Computed values

Calculations on α-FeSO4 with constrained RPA (on PBEsol's bands without spin) yield an on-site Coulomb repulsion U in the frontier d bands from constrained RPA of 5.3 eV, a cRPA Hund's coupling J for the frontier d bands of 0.57 eV, a U_cRPA/W for the frontier d states of 2.58 and an ion-to-ion electron-transfer cost over the orbitals' spread due to hopping of 5.52.
With constrained RPA (on PBEsol's bands without spin), we obtain for triclinic CuWO4 an on-site Coulomb repulsion U in the frontier d bands from constrained RPA of 2.2 eV, a cRPA Hund's coupling J for the frontier d bands of 0.27 eV, a U_cRPA/W for the frontier d states of 1.49 and an ion-to-ion electron-transfer cost over the orbitals' spread due to hopping of 2.61.
With constrained RPA (on PBEsol's bands without spin), we obtain for Cu(OH)Cl in P2_1 an on-site Coulomb repulsion U in the frontier d bands from constrained RPA of 3.4 eV, a cRPA Hund's coupling J for the frontier d bands of 0.44 eV, a U_cRPA/W for the frontier d states of 2.47 and an ion-to-ion electron-transfer cost over the orbitals' spread due to hopping of 2.81.